Crystal	Space group	Theory	Remark	Result
Be4Mg2SeTe5	No. 8	mBJ	doubtful	average electron effective mass 0.44 mₑ
Np2Te5	No. 137	HSE06	-	DOS within ~0.4 eV of EF 0.534 states/eV per atom; spin polarization near the Fermi level 46.93 %; largest single-site spin moment (m_max) 3.718 μ_B
C7H6N2	No. 4	SCAN+rVV10	-	computed Eg (direct) 3.760 eV
In3Ga3AsP5	No. 6	HSE06	doubtful	average electron effective mass 0.12 mₑ